Within PBEsol, Tl3ClBr2 (P-6m2) (remark: doubtful: it includes the strain energy of another functional's geometry) is found to have a formation energy from the elements of -0.89 eV per atom.
Within revTPSS, nickel germanide (NiGe) (P213, no. 198) (remark: doubtful: it includes the strain energy of another functional's geometry) is found to have a formation energy from the elements of -0.29 eV per atom.
Within PET-OMat-S (machine-learned potential), Hg6SSe2Te3 (P3m1, no. 156) is found to have a formation energy from the elements of -0.15 eV per atom.
SrBaHf2O6 (P4/mmm) was studied in r2SCAN (remark: doubtful: it includes the strain energy of another functional's geometry), where its formation energy from the elements equals -3.74 eV per atom.
Sc2InAlN4 (P2/m) was studied in LDA, where its formation energy from the elements equals -1.50 eV per atom.
sodium strontium arsenide (Na5Sr2As3) (I4/mmm, no. 139) was studied in rSCAN (remark: doubtful: it includes the strain energy of another functional's geometry), where its formation energy from the elements equals -0.73 eV per atom.
CuZr (Cmcm) was studied in PBEsol, where its formation energy from the elements equals -0.15 eV per atom.
Mo4SSe5Te2 (P3m1, no. 156) (P3m1 ordering, 12% unlike pairs) was studied in PBEsol (remark: doubtful: it includes the strain energy of another functional's geometry), where its formation energy from the elements equals -0.62 eV per atom.
Within MACE-MPA-0 (machine-learned potential), lead bismuth tantalum oxide (Pb2BiTaO6) (R-3, no. 148) is found to have a formation energy from the elements of -1.90 eV per atom.
the Mg-Sc-Ag-Tl compound MgScAgTl (F-43m, no. 216) was studied in r2SCAN, where its formation energy from the elements equals -0.28 eV per atom.
hafnium zirconium molybdenum nitride (HfZrMo2N4) (Cm, no. 8) was studied in revPBE (remark: doubtful: it includes the strain energy of another functional's geometry), where its formation energy from the elements equals -0.85 eV per atom.
Within PET-OMAD-S (machine-learned potential), Mo6SbTe8 (R-3, no. 148) is found to have a formation energy from the elements of -0.14 eV per atom.
Within PBEsol, Cr5B2Si (I4/mcm, no. 140) is found to have a formation energy from the elements of -0.43 eV per atom.
InBP2 (P3m1, no. 156) was studied in r2SCAN, where its formation energy from the elements equals 0.08 eV per atom.
palladium selenide (PdSe2) (Pa-3, no. 205) was studied in PBE, where its formation energy from the elements equals -0.26 eV per atom.
Within r2SCAN, the Ti-Co-Cu compound Ti2CoCu (P21/m, no. 11) is found to have a formation energy from the elements of -0.08 eV per atom.